Computed values

DFT (r2SCAN) gives the (301) surface plane of Cu2La3Sb4 (I-42d, no. 122) a surface energy of 0.8 J/m2.
DFT (r2SCAN) gives the (110) surface plane of Zn16Ca7GeSb16 (C2/m, no. 12) a surface energy of 0.5 J/m2.